DFT results

formula	method	result
CCHNCC on the (111) surface of nickel	rev-vdW-DF2	shortest C–Ni bond length between adsorbate and surface 1.84 Å; longest C-C bond length in the adsorbate 1.42 Å; longest C–N bond in the adsorbed species 1.34 Å; intramolecular C–H bond length of the adsorbed species 1.09 Å
CH3C(C)CH2 on Al/Ni-terminated NiAl(110)	rev-vdW-DF2	shortest C–Ni bond length between adsorbate and surface 1.90 Å; shortest C–Al bond length between adsorbate and surface 2.07 Å; longest C-C bond length in the adsorbate 1.51 Å; longest C–H bond in the adsorbed species 1.10 Å